Crystal; Symmetry; Case; Method; Remark; Result
Ba4PbSeI2; P2/m; -; TASK; doubtful; hole mass (harmonic mean over directions) 0.563 m_e
CdTiN2; I-42d; -; GGA-PBEsol; -; "hole mass (harmonic mean over directions) 0.901 m_e; shear modulus (Hill average) 45.93 GPa; Young's modulus (Hill average) 125.1 GPa; elastic constant C11 199.8 GPa; elastic constant C12 125.1 GPa"
HgCa2O3; P-3m1, No. 164; -; mBEEF; doubtful; hole mass (harmonic mean over directions) 0.886 m_e
MgCdSeTe; Pmn21, No. 31; keeping the HgMgSeTe lattice; WC; -; hole mass (harmonic mean over directions) 0.496 m_e
C5H7N11O6; P-1, No. 2; under an applied pressure of 2 GPa; TM; doubtful; hole mass (harmonic mean over directions) 9.029 m_e
Nb6Ti7Li2O30; P3, No. 143; -; LAK; doubtful; hole mass (harmonic mean over directions) 2.931 m_e
Hf2N2Se; P63/mmc; +1.6% biaxial strain in the (0001) plane; GGA-PBEsol; -; "hole mass (harmonic mean over directions) 0.403 m_e; energy relative to the unstrained cell 7.866 meV/atom; mean in-plane stress, positive in tension 5.422 GPa"
CHI3; P63; at 3 GPa; GLLB-SC; -; hole mass (harmonic mean over directions) 0.622 m_e
Na2SiMoN4; I-4; +4.5% biaxial strain in the (001) plane; AM05; doubtful; hole mass (harmonic mean over directions) 1.771 m_e
C8H6N2O2Se4; P-1, No. 2; keeping the C8H6N2O2S4 lattice; r2SCAN+D3(BJ); -; hole mass (harmonic mean over directions) 0.409 m_e
Y2C3N6; C2/m, No. 12; biaxially strained by +2.4% in the (001) plane, cell otherwise fixed; GGA-PBEsol; doubtful; hole mass (harmonic mean over directions) 1.501 m_e
C12H36Cl12O6S6Tc3; P-1; -; LDA; doubtful; hole mass (harmonic mean over directions) 7.095 m_e
C17H13F3O5S; P-1; -; PBEsol+D3(BJ); -; hole mass (harmonic mean over directions) 2.177 m_e
TiPbSe3; Amm2, No. 38; -; TASK; -; hole mass (harmonic mean over directions) 0.721 m_e
Al7Sb5As2; R3m, No. 160; +1% (0001) biaxial strain; r²SCAN; -; "hole mass (harmonic mean over directions) 0.252 m_e; energy relative to the unstrained cell 2.223 meV/atom; mean in-plane stress, positive in tension 1.274 GPa"
C22H24S2; P-1, No. 2; under an applied pressure of 0.5 GPa; rVV10; doubtful; hole mass (harmonic mean over directions) 2.605 m_e
HfPtSSe3; Cm; -; LAK; -; "hole mass (harmonic mean over directions) 1.262 m_e; median energy of the optical transitions 3.673 eV"
AlInBaO4; I4mm, No. 107; -; LDA+U+SOC; -; hole mass (harmonic mean over directions) 1.726 m_e
TiCl2; Fmm2, No. 42; -0.5% (010) biaxial strain; r2SCAN+D3(BJ); doubtful; hole mass (harmonic mean over directions) 0.881 m_e
KMg4Sb3; R-3m; -; TASK; -; hole mass (harmonic mean over directions) 0.395 m_e
C6H3Cl2NO2; P21/m, No. 11; under an applied pressure of 2 GPa; r2SCAN+D4; doubtful; hole mass (harmonic mean over directions) 3.662 m_e
PdTe2Br6; P-1; at 8 GPa; rVV10; -; hole mass (harmonic mean over directions) 0.610 m_e
Sr10N4SeS3; P1, No. 1; -2% (010) biaxial strain; r2SCAN+D3(BJ); -; "hole mass (harmonic mean over directions) 1.751 m_e; energy relative to the unstrained cell 6.950 meV/atom; mean in-plane stress, positive in tension -2.270 GPa"
SnPt3S8; C2/m; -; LDA; doubtful; hole mass (harmonic mean over directions) 0.947 m_e